We ran r2SCAN+rVV10 on the C6H8MnO4 (010) surface (C2/c) (terminated by MnH2O2 over 2 H, from the bulk band edges) and found that its ionization energy is 5.09 eV.

When hexagonal lanthanum oxysulfide is calculated with r2SCAN, the calculated band gap is 3.38 eV.

When the BeSiAsP (110) surface (I212121) (terminated by BeSiP2 over BeSiAs2, from the bulk band edges) is calculated with HSE06, the ionization energy is 5.75 eV.

We ran r2SCAN+rVV10 on the Sr2GeSe2S2 (110) surface (Ama2) (terminated by Se over S) and found that its outer atoms move out from slab middle (Se) is -0.08 Å.

We ran r2SCAN with HSE06 band edges on Tl on Pb's site in Pb5O4(SO4) (P21/c) (site 4e at 0.38 0.06 0.62) and found that its transition level above valence band (0/-1) is 1.05 eV and its transition level below conduction band (0/-1) is 2.40 eV.

When the point defect C_O in tungsten trioxide (P-421m) (site 4e at 0.24 0.74 0.51) is calculated with r2SCAN with HSE06 band edges (remark: further charges may be stable; The perfect crystal gains by a distortion that a defect or a carrier set off in another calculation, so it is probably unstable at 0 K, and these numbers are for the undistorted form), the transition level below conduction band (+4/+3) is 0.17 eV, the transition level below conduction band (+3/+2) is 0.09 eV, the transition level below conduction band (+2/+1) is 0.04 eV and the transition level below conduction band (+1/0) is 0.01 eV.

When the Pd2Ca5 (001) surface (C2/c) (terminated by CaPd over Ca) is calculated with r2SCAN, the outer atoms move out from slab middle (Ca) is -0.03 Å and the outer atoms move out from slab middle (Pd) is -0.27 Å.

When the strontium monofluorophosphate (102) surface (P21/c) (terminated by F (out of SrPO2F) over SrPO2 (out of SrPO2F) and O) is calculated with r2SCAN, the filled surface states above valence top is 0.23 eV, the empty surface states below conduction bottom is 0.33 eV and the tensile surface stress averaged over directions is 0.3 N/m.

When alpha-Bi2Rh is calculated with r2SCAN, the formation energy is -0.22 eV/atom.

When the Be2Mn (10-10) surface (P63/mmc) (terminated by a half-occupied layer of Mn2Be over 2 Be) is calculated with r2SCAN, the work function is 4.63 eV.

When the CoBa2O4 (100) surface (Pnma) (terminated by O (out of BaO) over Ba (out of BaO) and Ba) is calculated with r2SCAN+U, the filled surface states above valence top is 0.24 eV and the tensile surface stress averaged over directions is 0.3 N/m.

We ran r2SCAN+rVV10 on Sn2ZnCdAs4 (I-4) and found that its formation energy is -0.21 eV/atom.

When a dilute solid solution of iridium in ZnPdPr (P-62m) is calculated with r2SCAN (remark: it replaces Pd), the heat of solution at saturation is -0.14 eV and the change of volume is -2.0 Å³ per solute atom.

When the Sr2BaO3 (10-10) surface (P-3m1) (terminated by a half-occupied layer of BaO over SrO) is calculated with r2SCAN, the filled surface states above valence top is 0.37 eV, the empty surface states below conduction bottom is 0.34 eV and the tensile surface stress averaged over directions is -0.2 N/m.

We ran HSE06 on C_i migration in zinc-blende indium phosphide (2+ charge state) and found that its migration barrier (in all three dimensions) is 1.33 eV.

We ran HSE06 on a Mg_Cu-Mg_Cu pair in cuprite (cuprous oxide) (remark: the host may rearrange around Mg_Cu–Mg_Cu(0)) and found that its transition level above valence band (+2/0) is 0.71 eV and its transition level below conduction band (+2/0) is 1.32 eV.